Relaxed structures from a DFT study of Mn substituting for Si at the coincidence interface of Si-terminated CoSi2(111) with Ta-terminated WC-type TaN(0001)

They can include metastable forms and reference structures, such as a clean host or a free molecule. Learned potentials proposed many of the starting structures, and made any amorphous part.

A slab (Co35MnN36Si69Ta48, net moment 2.4 μB), relaxed in r2SCAN with the first 45 atoms held:
189
Lattice="9.3964 3.255 0 -7.5171 6.51 0 0 0 37.41" pbc="T T F"
N -0.974 2.744 13.722
N -3.788 3.32 13.722
N 6.529 3.841 13.749
N 0.934 4.908 13.749
N -1.882 5.469 13.722
N -4.71 6.039 13.749
N -0.03 0.044 13.817
N 4.682 1.687 13.768
N 1.865 2.205 13.768
N 3.722 4.386 13.768
N 2.799 7.108 13.817
N -0.016 7.635 13.817
Ta -1.312 1.146 15.223
Ta 0.571 3.227 15.17
Ta -2.215 3.844 15.227
Ta -5.002 4.412 15.223
Ta 5.255 4.995 15.17
Ta -0.329 5.974 15.223
Ta -3.073 6.565 15.17
Ta 1.574 0.55 15.258
Ta 6.261 2.263 15.258
Ta 3.423 2.759 15.314
Ta 2.434 5.465 15.258
Ta 1.544 8.184 15.473
Si -0.207 0.553 17.38
Si 5.188 3.728 17.352
Si 1.702 3.803 17.352
Si 3.328 7.006 17.38
Si -0.368 7.228 17.38
Si -4.138 7.257 17.352
Si -2.215 3.844 17.686
Co -0.345 2.753 17.779
Co 7.234 2.831 17.846
Co -5.937 5.933 17.846
Co -2.204 6.009 17.779
Co 1.456 6.023 17.846
Co 5.302 6.026 17.779
Co 3.423 2.759 18.279
Si 1.526 1.652 18.813
Si -0.294 4.922 18.784
Si 7.155 4.897 18.784
Si -4.108 4.968 18.784
Si 3.413 4.956 18.813
Si -2.187 8.18 18.813
Si 1.544 8.184 18.778
Ta 1.543 0.589 6.506
Ta -1.275 1.131 6.505
Ta 6.243 2.217 6.506
Ta 3.423 2.76 6.504
Ta 0.605 3.302 6.502
Ta -2.215 3.845 6.5
Ta -5.035 4.388 6.505
Ta 5.302 4.929 6.503
Ta 2.483 5.473 6.506
Ta -0.335 6.016 6.505
Ta -3.155 6.558 6.502
Ta 1.544 8.185 6.511
N -0.022 0.045 7.985
N 4.677 1.676 7.98
N 1.858 2.216 7.98
N -0.962 2.758 7.977
N -3.782 3.303 7.977
N 6.555 3.844 7.98
N 3.735 4.387 7.98
N 0.918 4.93 7.98
N -1.901 5.473 7.977
N -4.721 6.015 7.98
N 2.795 7.101 7.985
N -0.02 7.643 7.985
Ta 1.543 0.589 9.412
Ta -1.275 1.13 9.409
Ta 6.243 2.216 9.412
Ta 3.423 2.759 9.41
Ta 0.605 3.301 9.405
Ta -2.215 3.844 9.401
Ta -5.036 4.388 9.409
Ta 5.301 4.929 9.405
Ta 2.483 5.473 9.412
Ta -0.334 6.016 9.409
Ta -3.154 6.558 9.405
Ta 1.544 8.184 9.424
N -0.024 0.041 10.88
N 4.678 1.679 10.866
N 1.86 2.213 10.866
N -0.964 2.755 10.858
N -3.784 3.306 10.857
N 6.554 3.842 10.863
N 3.732 4.386 10.866
N 0.92 4.93 10.862
N -1.897 5.473 10.857
N -4.722 6.017 10.863
N 2.793 7.104 10.88
N -0.017 7.643 10.88
Ta 1.541 0.589 12.331
Ta -1.28 1.123 12.32
Ta 6.244 2.214 12.331
Ta 3.423 2.759 12.331
Ta 0.607 3.297 12.304
Ta -2.215 3.844 12.299
Ta -5.038 4.396 12.32
Ta 5.297 4.929 12.304
Ta 2.485 5.475 12.331
Ta -0.325 6.014 12.321
Ta -3.152 6.562 12.304
Ta 1.544 8.184 12.376
Si -0.339 2.749 20.26
Si 7.191 2.764 20.267
Si -5.971 6.007 20.269
Si -2.202 6.015 20.258
Si 1.538 6.016 20.268
Si 5.298 6.023 20.259
Si 3.427 2.759 20.474
Co -4.085 4.933 21.03
Co -0.337 4.92 21.032
Co 7.176 4.935 21.03
Co 1.545 8.183 21.037
Co 1.512 1.654 21.07
Co 3.424 4.969 21.069
Co -2.176 8.165 21.07
Si -0.362 0.578 21.844
Si -2.215 3.844 21.833
Si 1.538 3.847 21.845
Si 5.311 3.85 21.844
Si -4.089 7.091 21.845
Si -0.31 7.08 21.845
Si 3.429 7.127 21.844
Si 1.543 1.671 23.376
Si -4.091 4.933 23.351
Si -0.332 4.926 23.353
Si 3.426 4.931 23.377
Si 7.185 4.932 23.352
Si -2.207 8.18 23.378
Si 1.549 8.185 23.359
Co -0.336 0.588 24.137
Co -2.215 3.846 24.127
Co 1.546 3.84 24.137
Co 5.31 3.844 24.134
Co -4.093 7.1 24.137
Co -0.325 7.092 24.136
Co 3.43 7.103 24.134
Si -0.342 2.762 24.889
Si 3.433 2.763 24.896
Si 7.184 2.753 24.891
Si -5.971 6.008 24.894
Si -2.21 6.012 24.886
Si 1.552 6.011 24.892
Si 5.306 6.013 24.887
Si -0.333 0.584 26.443
Si -2.208 3.842 26.438
Si 1.547 3.842 26.441
Si 5.305 3.838 26.441
Si -4.088 7.097 26.442
Si -0.329 7.094 26.44
Si 3.428 7.101 26.442
Co -0.342 2.758 27.2
Co 3.433 2.761 27.205
Co 7.187 2.751 27.192
Co -5.967 6.005 27.204
Co -2.208 6.013 27.189
Co 1.55 6.011 27.192
Co 5.307 6.01 27.189
Mn 1.548 1.672 28.01
Si -4.081 4.918 27.971
Si -0.332 4.93 27.973
Si 3.432 4.933 27.974
Si 7.176 4.92 27.972
Si -2.204 8.18 27.978
Si 1.548 8.173 27.977
Si 7.19 2.75 29.493
Si -0.339 2.756 29.514
Si 3.435 2.76 29.518
Si -5.966 6.002 29.517
Si -2.207 6.015 29.491
Si 1.546 6.01 29.493
Si 5.307 6.009 29.497
Co 1.549 1.669 30.309
Co -4.078 4.927 30.259
Co -0.331 4.926 30.263
Co 3.422 4.932 30.263
Co 7.184 4.915 30.261
Co -2.207 8.178 30.269
Co 1.548 8.178 30.268
Si -0.338 0.581 30.932
Si -2.21 3.833 30.91
Si 1.547 3.848 30.93
Si 5.299 3.844 30.914
Si -4.084 7.093 30.932
Si -0.331 7.095 30.923
Si 3.435 7.101 30.913
